DFT results

Ti2WO6 (C2/m) by HSE06 → electronic contribution to the dielectric constant 9.03, RI 3.00, linear birefringence 0.234, R (below Eg) 0.251, electronic contribution to the polarizability 16.7 Å³ per formula unit
Heusler ScNi2Sn (Fm-3m), Sn 3d core level, reference: white tin, in space group 141 by r2SCAN → Fermi-level-referenced binding energy (BE) 484.85 eV, core-level shift -0.05 eV, ΔBE (initial-state contribution) -0.28 eV, screening correction to the initial-state core-level shift 0.23 eV
BaCaMgP2 (Cmc21, no. 36), holes by r2SCAN + spin-orbit coupling (remark: The undoped crystal's own electrons and holes change the coefficient by 10 μV/K or more up to 10¹⁸ per cm³ at 900 K, and the second set's often at heavier doping and lower temperature too. Those values hang on the gap, and on giving electrons and holes the same relaxation time. r2SCAN usually makes a gap too narrow. HSE06 gives these bands a gap of 1.38 eV) → highest power factor normalised by the relaxation time at 300 K 4.8 ×10¹⁰ W/(m K² s), highest power factor normalised by the relaxation time at 600 K 14 ×10¹⁰ W/(m K² s), highest power factor normalised by the relaxation time at 900 K 24 ×10¹⁰ W/(m K² s)
RbMgP (P4/nmm) by r2SCAN+rVV10 → mass-specific isochoric heat capacity at 298 K 0.492 kJ/(kg K)
MgO4W (Pbcn, no. 60), evaluated at temperature T = 600 K by r2SCAN → a-axis κph within one 100 nm crystallite 2.6 W m-1 K-1, κL along b in a single 100 nm grain 2.5 W m-1 K-1, lattice thermal conductivity κL of an individual 100 nm crystallite along the c axis 2.5 W m-1 K-1
GaPS2Se2 (P222, no. 16) by HSE06 → electronic contribution to the dielectric constant 4.54, RI 2.13, linear birefringence 0.171, R (below Eg) 0.131, electronic contribution to the polarizability 20.8 Å³ per formula unit
Nb3S5 (P1, no. 1) by HSE06 + spin-orbit coupling → undoped Seebeck coefficient along the best-conducting direction at 300 K 38 μV/K, undoped Seebeck coefficient along the best-conducting direction at 600 K 58 μV/K, undoped Seebeck coefficient along the best-conducting direction at 900 K 67 μV/K, 300 K undoped thermopower along the axis of second-highest σ 19 μV/K, 600 K undoped thermopower along the axis of second-highest σ 55 μV/K, 900 K undoped thermopower along the axis of second-highest σ 83 μV/K
La2MoO6 (I41/acd, no. 142) by r2SCAN → 1D u_rms(La) at 0 K 0.032 Å, 1D u_rms(Mo) at 0 K 0.038 Å, 1D u_rms(O) at 0 K 0.061 Å
Ba3Cu2Rb2S10Sb2 (C2/m, no. 12), evaluated at temperature T = 300 K by r2SCAN+rVV10 → lattice component of thermal conductivity (κl) 0.59 W m-1 K-1, κL (isotopically pure) 0.60 W m-1 K-1, lattice thermal conductivity at a crystallite size of 100 nm 0.52 W m-1 K-1, phononic thermal diffusivity 0.39 mm²/s, constant-volume volumetric heat capacity ρc_v 1.52 MJ/(m³ K), heat-capacity-weighted anharmonic phonon linewidth as a percentage of frequency 6.9
AuIn2Mg4 (I4/mmm, no. 139) by PBEsol + spin-orbit coupling → Tc with μ* = 0.10 0.20 K, Tc with μ* = 0.16 0.00 K
KMgSb (P4/nmm, no. 129) by r2SCAN+rVV10 → 1D u_rms(K) at 298 K 0.145 Å, 1D u_rms(Mg) at 298 K 0.115 Å, 1D u_rms(Sb) at 298 K 0.107 Å
Co2As2O5 (P-1) by r2SCAN+U and HSE06 → static dielectric constant 8.0
Ca4NiO6 (R-3c, no. 167), evaluated at temperature T = 300 K by r2SCAN+U → force from third-order IFCs as % of that from second-order IFCs at classical thermal displacements 15, 4ph percentage of the scattering rate of heat-carrying modes 6, off-diagonal contribution to lattice thermal conductivity in percent 11
Nd(HCO2)3 (R3m, no. 160) by r2SCAN → elastic modulus c11 135 GPa, elastic modulus c12 70.5 GPa, elastic modulus c13 53.6 GPa, elastic modulus c33 129 GPa, elastic modulus c44 32.9 GPa, elastic modulus c14 -9.5 GPa
Cl3CrCs (C2/c, no. 15) by r2SCAN+U+rVV10 → 1D u_rms(Cs) at 0 K 0.052 Å, 1D u_rms(Cr) at 0 K 0.052 Å, 1D u_rms(Cl) at 0 K 0.062 Å
AsFSrZn (P4/nmm, no. 129) by r2SCAN → frequency of the highest phonon mode 373 1/cm, ωLO,max at Γ 373 1/cm, mean vibrational frequency 165 1/cm, Debye temperature from the mean lattice vibrational frequency 316 K, width of the widest forbidden frequency range between phonon bands 0 1/cm, zero-point energy correction 30.7 meV atom⁻¹
S2Ti (R-3m, no. 166), electron carriers by HSE06 + spin-orbit coupling → absolute Seebeck coefficient S(T = 300 K) at doping level N = 1e+18 cm⁻³ -592 μV/K, absolute Seebeck coefficient S(T = 300 K) at doping level N = 1e+19 cm⁻³ -394 μV/K, absolute Seebeck coefficient S(T = 300 K) at doping level N = 1e+20 cm⁻³ -206 μV/K, absolute Seebeck coefficient S(T = 300 K) at doping level N = 1e+21 cm⁻³ -72 μV/K
LiHC2O2 (P-1) by r2SCAN → frequency of the highest phonon mode 3177 1/cm, mean vibrational frequency 805 1/cm, Debye temperature from the mean lattice vibrational frequency 1544 K, width of the widest forbidden frequency range between phonon bands 1457 1/cm, zero-point energy correction 149.7 meV atom⁻¹, mass-specific isochoric heat capacity at 298 K 1.20 kJ/(kg K)
Mo2S4Se2W (P3m1, no. 156) by r2SCAN+rVV10 → distance to the convex hull 41 meV atom⁻¹, cohesion energy 5.08 eV atom⁻¹, crystallographic density Dx 6.27 g cm⁻³, ΔHf (incl. SOC) -0.837 eV atom⁻¹
F6GaMo (R-3, no. 148) by r2SCAN+U and HSE06 → static dielectric constant 5.2
Ca2MgO6Te (P21/c, no. 14) by HSE06 → electronic contribution to the dielectric constant 3.32, RI 1.82, linear birefringence 0.013, R (below Eg) 0.085, electronic contribution to the polarizability 12.2 Å³ per formula unit
AsCuGa2Se2 (I-4m2, no. 119) by HSE06 + spin-orbit coupling → thermopower S (undoped, T = 600 K) -485 μV/K, thermopower S (undoped, T = 900 K) -315 μV/K
Mn2O4SeSr2 (Pnma, no. 62), evaluated at temperature T = 600 K by r2SCAN → a-axis κph within one 100 nm crystallite 1.9 W m-1 K-1, κL along b in a single 100 nm grain 1.5 W m-1 K-1, lattice thermal conductivity κL of an individual 100 nm crystallite along the c axis 1.1 W m-1 K-1
B2GeO6Sr (R-3, no. 148), evaluated at temperature T = 600 K by r2SCAN → lattice component of thermal conductivity (κl) 4.8 W m-1 K-1, κL (isotopically pure) 4.9 W m-1 K-1, lattice thermal conductivity at a crystallite size of 100 nm 3.7 W m-1 K-1, phononic thermal diffusivity 1.5 mm²/s, constant-volume volumetric heat capacity ρc_v 3.22 MJ/(m³ K), heat-capacity-weighted anharmonic phonon linewidth as a percentage of frequency 2.7
ErS2Tl (R-3m, no. 166), electron carriers by r2SCAN + spin-orbit coupling → highest power factor normalised by the relaxation time at 300 K 14 ×10¹⁰ W/(m K² s), highest power factor normalised by the relaxation time at 600 K 38 ×10¹⁰ W/(m K² s), highest power factor normalised by the relaxation time at 900 K 64 ×10¹⁰ W/(m K² s)
Ag2O4Sr (I41/a, no. 88) by r2SCAN → static dielectric constant 10.7
B6H6K2 (Fm-3m, no. 225), electron carriers by HSE06 + spin-orbit coupling → (S²σ/τ)_max at T = 300 K subject to abs(S) ≥ 100 μV/K 15 ×10¹⁰ W/(m K² s)
O9P3Ru (C2/c, no. 15) by r2SCAN → percentage change in lattice constant a for a volume change of 1% 0.37, Δb/b (%) per 1% ΔV/V 0.14, Δc/c0 in percent at a ΔV/V0 of 1% 0.48
Cl7CsTi2 (P2/c, no. 13) by r2SCAN+U+rVV10 → frequency of the highest phonon mode 421 1/cm, ωLO,max at Γ 420 1/cm, mean vibrational frequency 175 1/cm, Debye temperature from the mean lattice vibrational frequency 337 K, width of the widest forbidden frequency range between phonon bands 22 1/cm, zero-point energy correction 32.6 meV atom⁻¹
Ba2ZnBiAs (P21/m), holes by r2SCAN + spin-orbit coupling (remark: The undoped crystal's own electrons and holes change the coefficient by 10 μV/K or more up to 10¹⁸ per cm³ at 600 K and up to 10¹⁹ at 900 K, and the second set's often at heavier doping and lower temperature too. Those values hang on the gap, and on giving electrons and holes the same relaxation time. r2SCAN usually makes a gap too narrow. HSE06 gives these bands a gap of 0.57 eV) → absolute Seebeck coefficient S(T = 300 K) at doping level N = 1e+18 cm⁻³ 324 μV/K, absolute Seebeck coefficient S(T = 300 K) at doping level N = 1e+19 cm⁻³ 150 μV/K, absolute Seebeck coefficient S(T = 300 K) at doping level N = 1e+20 cm⁻³ 55 μV/K
La2ScSbO7 (Imma) by r2SCAN → 1D u_rms(La) at 0 K 0.034 Å, 1D u_rms(Sc) at 0 K 0.040 Å, 1D u_rms(Sb) at 0 K 0.028 Å, 1D u_rms(O) at 0 K 0.056 Å
BaRh2Si9 (C2/c) by HSE06 + spin-orbit coupling → undoped Seebeck coefficient along the best-conducting direction at 300 K 436 μV/K, undoped Seebeck coefficient along the best-conducting direction at 600 K 330 μV/K, undoped Seebeck coefficient along the best-conducting direction at 900 K 280 μV/K, 300 K undoped thermopower along the axis of second-highest σ -358 μV/K, 600 K undoped thermopower along the axis of second-highest σ -248 μV/K, 900 K undoped thermopower along the axis of second-highest σ -187 μV/K